{"formula": "clean Pt(111) surface", "case": "Si atom (bonded to 3 C and Cl) of intact adsorbed SiMe3Cl, at a coverage of 0.94/nm²", "xc": "r2SCAN ΔSCF on r2SCAN+rVV10 geometries", "remark": "its lab check passed, but had no case like this; at best metastable, as a reacted form is lower", "E_B(Si 2p3/2) (E_F = 0, calibrated to one experimental line) [eV]": 100.69}
{"formula": "MeOH adsorbed on a free monolayer of MoSe2", "case": "coverage 0.66 per nm², intact", "xc": "RPBE-D3//r2SCAN+rVV10", "remark": "not checked against measurements", "adsorbate binding energy E_b (more negative = stronger binding) [eV]": -0.23}
{"formula": "the reaction HCN* → CN* + H* on Ni/Si-terminated NiSi(111)", "xc": "rev-vdW-DF2", "remark": "not checked against measurements", "energy of reaction with all species adsorbed separately [eV]": 0.37}
{"formula": "amorphous ternary oxide containing indium and gallium in a mole ratio of 1 to 5", "case": "O atom (bonded to 3 Ga; 2.62 Å from the defect) at an O vacancy holding two H (charge 0; as two H on metals; the missing O was bonded to 3 Ga; nearest metals Ga at 1.9 Å, Ga at 1.9 Å, Ga at 2.1 Å, Ga at 3.1 Å and Ga at 3.6 Å)", "xc": "r2SCAN meta-GGA", "remark": "not checked against measurements; a learned potential made the glass; with the core hole its sign may differ", "O 1s binding energy shift in the initial-state approximation, relative to the O mean in the pristine film [eV]": 0.06, "change in the atom's initial-state O 1s binding energy on introducing the defect [eV]": -0.07}